monoclinic RhCu (space group Cm) | PET-OMat-S (machine-learned potential) | volume per atom: 13 Å³ per atom